crystal, symmetry, theory, shear modulus μ [GPa], elastic modulus [GPa]
cubic LiAgAl6 intermetallic, "Fm-3m, cubic", r²SCAN, 40, 103
orthorhombic Mo3IrZn intermetallic, "Cmmm, orthorhombic", r²SCAN, 86, 230
tetragonal Na2PtCuAl4Ge2, "I4/mmm, tetragonal", r²SCAN, 38.4, 94.7
rhombohedral potassium radium barium oxide (K2Ra2BaO4), "R-3m, rhombohedral", r²SCAN, 24, 61